Calculated properties

compound & case & functional & remark & thermodynamic threshold (T = 0 K) [eV] \\
\hline
the gas-phase dissociative ionization e⁻ + WCl5(OH) → WCl5⁺ + OH + 2 e⁻ & - & CCSD(T)//ωB97X-D3(BJ) & not checked against measurements; some of this molecule's thresholds have a large triples correction & 11.50 \\
gas-phase dissociative ionization e⁻ + Sc(NH2)(OiPr)2 → Sc(OiPr)2 + NH2⁺ + 2 e⁻ & - & ωB97M-V//ωB97X-D3(BJ) & not checked against measurements & 15.36 \\
gas-phase dissociative electron attachment e⁻ + RhCp(NCMe) → Rh(NCMe) + Cp⁻ & NCMe: acetonitrile & B2GP-PLYP-D3(BJ)//ωB97X-D3(BJ) & not checked against measurements & 2.07 \\
gas-phase dissociative ionization e⁻ + SnH3(OSiMe3) → SnH3 + OSiMe3⁺ (rearranged) + 2 e⁻ & - & CCSD(T)//ωB97X-D3(BJ) & not checked against measurements & 10.19 \\
the gas-phase ion-pair formation e⁻ + La(NH2)(OEt)2 → La(NH2)(OEt)⁺ + OEt⁻ + e⁻ & - & B2GP-PLYP-D3(BJ)//ωB97X-D3(BJ) & not checked against measurements & 7.85 \\
gas-phase dissociative ionization e⁻ + Ru(MeCp)(NH2) → Ru(MeCp)⁺ + NH2 + 2 e⁻ & - & CCSD(T)//ωB97X-D3(BJ) & not checked against measurements; some of this molecule's thresholds have a large triples correction & 9.65 \\
gas-phase dissociative ionization e⁻ + Co(vtms)(CO)(NO) → Co(CO)(NO)⁺ + SiMe3(vinyl) + 2 e⁻ & vtms: vinyltrimethylsilane & B2GP-PLYP-D3(BJ)//ωB97X-D3(BJ) & not checked against measurements & 8.69 \\
gas-phase dissociative ionization e⁻ + GeMe3(O2CH) → GeMe2(O2CH) + CH3⁺ + 2 e⁻ & - & CCSD(T)//ωB97X-D3(BJ) & not checked against measurements & 13.35 \\
gas-phase dissociative electron attachment e⁻ + Ta(NEt)Cl3 → TaCl3 + NEt⁻ & - & CCSD(T)//ωB97X-D3(BJ) & not checked against measurements; a ground state's spin is unsure; spin-contaminated & 6.09 \\
gas-phase ion-pair formation e⁻ + YH(OiPr)2 → YH(OiPr)⁺ + OiPr⁻ + e⁻ & - & PBE0-D3(BJ)//ωB97X-D3(BJ) & not checked against measurements & 8.78 \\
gas-phase dissociative ionization e⁻ + B(CH2tBu)Cl2 → BCl2 + CH2tBu⁺ (rearranged) + 2 e⁻ & - & CCSD(T)//ωB97X-D3(BJ) & not checked against measurements & 11.01 \\
gas-phase ion-pair formation e⁻ + Te(NHMe)(NEtMe) → Te(NHMe)⁻ + NEtMe⁺ (rearranged) + e⁻ & - & r2SCAN-D4//ωB97X-D3(BJ) & not checked against measurements & 5.40 \\
gas-phase dissociative electron attachment e⁻ + MnCp(CO)(PF3) → MnCp(CO)⁻ + PF3 & - & B2GP-PLYP-D3(BJ)//ωB97X-D3(BJ) & not checked against measurements; a ground state's spin is unsure; spin-contaminated & 1.10 \\
gas-phase ion-pair formation e⁻ + W(vtms)(CO)4 → W(vtms)(CO)3⁻ (rearranged) + CO⁺ + e⁻ & vtms: vinyltrimethylsilane & r2SCAN-D4//ωB97X-D3(BJ) & not checked against measurements & 13.91 \\
gas-phase ion-pair formation e⁻ + YEt2(OH) → YEt(OH)⁺ (rearranged) + C2H5⁻ + e⁻ & - & ωB97M-V//ωB97X-D3(BJ) & not checked against measurements & 8.26 \\
gas-phase dissociative ionization e⁻ + Mo(vtms)(CO)5 → Mo(CO)5⁺ + SiMe3(vinyl) + 2 e⁻ & vtms: vinyltrimethylsilane & r2SCAN-D4//ωB97X-D3(BJ) & not checked against measurements & 9.73 \\